First-principles data

r²SCAN+rVV10 predicts that polar orthorhombic (Pca21) Hf0.5Zr0.5O2 with Ca on 6.25% of the cation sites and compensating vacancies on 3.12% of the O sites (clamped to the polar phase's (001) plane at +2% biaxial strain, in its own lowest orientation, one quasi-random Hf15Zr15Ca2O62 cell) has a volume per cation site of 34.45 Å³ and a mean in-plane stress (positive if tensile) of 4.9 GPa.

r²SCAN+rVV10 gives cation-codoped polar orthorhombic HfO$_{2}$ containing Al (12.5% of cation sites) and Mo (6.25% of cation sites) (σ = 0, single SQS configuration, Hf$_{26}$Al$_{4}$Mo$_{2}$O$_{64}$) a volume per cation site of 32.74 Å³ and a mean polar displacement of the anions from their fluorite sites of 0.192 Å.